Within rev-vdW-DF2, F in a subsurface interstitial site of stepped Mo(321) (F coverage of 1.8 atoms/nm², most favorable site 2.15 to 4.3 Å beneath the surface) is found to have a F local vibrational mode (LVM) frequency, lowest of three, host frozen of 335 cm^-1, a middle of the three vibrational frequencies of F (host atoms fixed) of 509 cm^-1 and a vibrational wavenumber of F in the frozen host (highest of its three modes) of 538 cm^-1.

The reaction O-[C3H9Si]* + Hf(MeCp)2Me2 → O-Hf(MeCp)2Me* + [C3H9Si]Me (Hf(MeCp)2Me2 = dimethylbis(methylcyclopentadienyl)hafnium) at a full inhibitor layer of (dimethylamino)trimethylsilane (bound by SiMe3(NMe2) + H* → SiC3H9* + C2H7N; 2.8 per nm²), less one molecule per cell, on amorphous SiO$_{2}$ film surface with an areal OH density of 4.1/nm² (1.45 nm² supercell) was studied in HSE06-D3(BJ)//r2SCAN+rVV10 (remark: not checked against measurements; a higher saddle may lie on the way; from a constrained structure, not a true saddle; one patch of a glass that a learned potential made; the slab has a lower form), where its transition-state energy relative to the separated reactants equals 2.56 eV and its activation energy E$_{a}$ referenced to the adsorbed state equals 3.51 eV.

The reaction Si-N + NH3 → Si-NH2 + H-N of one molecule with one Si-N bond in amorphous SiBCN with 8% H (modelled as Si28B24N54C8H10) (at one 1.75 Å bond picked as typical, with the attacked Si bonded to 4 N, and the leaving N to 3 Si at angles of 99° and 125° to the bond) was studied in PBE0-D3(BJ) on r2SCAN+rVV10 geometries (remark: the glass is a bond-switching model; this glass's gap and easiest reactions may be those of defects; the attacked bond doesn't fully break; the search may have missed a lower form), where its calculated E$_{g}$ (supercell, Γ, product state) equals 3.79 eV.

the post-reactive complex for RhCl₃ + SiH₄ → Rh(SiH₃)Cl₂ + HCl (silylation, gas phase) (2S+1 = 1) was studied in ωB97X-D3(BJ), where its length of the Rh–Cl bond that is cleaved in the reaction equals 2.43 Å, its MBO(Rh–Cl) for the bond broken during the reaction equals 0.47, its length of the H–Si bond that is cleaved in the reaction equals 3.62 Å, its MBO(H–Si) for the bond broken during the reaction equals 0.00, its r_Rh–Si (bond formed during the reaction) equals 2.27 Å and its Mayer bond order of the new Rh–Si bond made by the reaction equals 0.99.